Within HSE06-D3(BJ)//r2SCAN+rVV10, the reaction O-H* + O-GaEt2* → (O)2GaEt* + C2H6 (later ligand exchange; following O-H* + GaEt3 → O-GaEt2* + C2H6; the grafted Ga is bonded to one O and one OH of the surface) on amorphous SiO2 with an areal OH density of 4.1 groups/nm² (1.45 nm² surface cell) (remark: r2SCAN+rVV10 missed its lab check on barriers; one patch of a glass that a learned potential made) is found to have an activation energy Ea of 1.09 eV and a ΔE‡_rev (adsorbed products) of 1.61 eV.
The reaction PH2* → PH* + H* (decomposition of an adsorbed fragment; the group's H moves to a surface Si atom that is two bonds from its site, and its P atom bonds to a surface Si atom that is two bonds from its site) at the two atoms of one dimer (Si-PH2 and Si-H) on otherwise clean Si(001)-2×1 with its in-plane lattice constant strained by −3.0% (2.22 nm² surface cell) was studied in HSE06-D3(BJ)//r2SCAN+rVV10 (remark: r2SCAN+rVV10 missed its lab check on barriers; a bare dimer is flat rather than buckled in some state), where its activation energy Ea equals 1.02 eV and its activation energy of the reverse reaction equals 1.31 eV.
Within r2SCAN+rVV10, the reaction H* + H* → H2(g) (recombinative desorption) at neighbouring atoms of two dimers in one row (Si-H and Ge-H) on H-covered Si0.5Ge0.5(001)-2×1, coherently strained to Si (−2.0% in-plane strain) (2.36 nm² surface cell) (remark: this method missed its lab check on barriers; one random arrangement of the alloy) is found to have an activation energy Ea of 2.03 eV, a ΔE‡_rev (adsorbed products) of 0.02 eV and an energetic span of the reaction path, desorption included (largest rise from any state to a later one) of 2.07 eV.
Within HSE06-D3(BJ)//r2SCAN+rVV10, the reaction N-Hf(NH2)2(NEtMe)* + NH3 → N-Hf(NH2)3* + HNEtMe (co-reactant's ligand exchange; following N-H* + Hf(NEtMe)4 → N-Hf(NEtMe)3* + HNEtMe and then N-Hf(NEtMe)3* + NH3 → N-Hf(NH2)(NEtMe)2* + HNEtMe and then N-Hf(NH2)(NEtMe)2* + NH3 → N-Hf(NH2)2(NEtMe)* + HNEtMe; the grafted Hf is bonded to one NH and one NH2 of the surface) on β-phase Si3N4(0001) with surface group densities of 6.0 nm⁻² (NH2) and 6.0 nm⁻² (NH) (1.50 nm² surface cell) (remark: r2SCAN+rVV10 missed its lab check on barriers) is found to have an activation energy with respect to the adsorbed reactant of 0.84 eV, a transition state energy with respect to the isolated reactants of 0.24 eV, a ΔE‡_rev (adsorbed products) of 0.39 eV and an energetic span of the reaction path, desorption included (largest rise from any state to a later one) of 0.84 eV.
Within optB88-vdW//r2SCAN+rVV10, the reaction [CH3O3S]* + Hf(NMe2)4 → NMe2* + [CH3O3S]Hf(NMe2)3* (Hf(NMe2)4 = tetrakis(dimethylamido)hafnium) at a full inhibitor layer of methanesulfonic acid (bound by MeSO3H → CH3SO3* + ½ H2; 6.1 per nm²), less one molecule per cell, on clean (110) surface of tungsten (1.48 nm² supercell) (remark: not checked against measurements; a lower path may exist; an unconfirmed saddle; its electronic state is in doubt) is found to have an energy barrier with respect to the adsorbed state of 2.38 eV.
Within HSE06-D3(BJ)//r2SCAN+rVV10, the reaction SiH2Cl* + H* → SiH2* + HCl(g) (elimination from an adsorbed fragment; the group's Cl leaves with the other site's H) at an atom of a step's edge and the lower terrace's nearest (C-SiH2Cl and Si-H) on H-covered 4H-SiC(0001) with bilayer steps, apart from the reacting sites (2.62 nm² surface cell) (remark: not checked against measurements; the reference surface relaxed to a lower form) is found to have an activation energy Ea of 2.44 eV and a ΔE‡_rev (adsorbed products) of 1.10 eV.
Within r2SCAN+rVV10, the reaction [C4H9S]* + Ru(dmbd)(CO)3 → [C4H9S]Ru(dmbd)(CO)2* + CO (Ru(dmbd)(CO)3 = tricarbonyl(2,3-dimethylbutadiene)ruthenium) at a full inhibitor layer of butanethiol (bound by BuSH → C4H9S* + ½ H2; 5.6 per nm²), less one molecule per cell, on clean TiN(100) surface (1.78 nm² supercell) (remark: not checked against measurements; from a constrained structure, not a true saddle; its electronic state is in doubt; the reference layer relaxed to a lower form) is found to have an energy barrier with respect to the adsorbed state of 2.72 eV.